The band of the umbrella of CH3 bonded to C (2 modes per cell) at the reacting site after the step O-SiMe3* + AlMe2(OiPr) → O-AlMe(OiPr)* + SiMe4 (earlier: SiMe3(NMe2) binds at O-H and loses NMe2 as HNMe2) on α-cristobalite SiO2(101) with 4.9 single silanols per nm² (1.6 nm² cell) was studied in r2SCAN+rVV10 (remark: such values missed their lab check in r2SCAN+rVV10; the product may have lower forms), where its harmonic wave number of the lowest-energy mode in the band equals 1383 cm⁻¹, its position of the band's highest-lying mode in the harmonic approximation equals 1400 cm⁻¹, its vibrational wavenumber (harmonic, probing field normal to the surface) equals 1386 cm⁻¹ and its harmonic frequency ω as probed by a surface-parallel IR field equals 1392 cm⁻¹.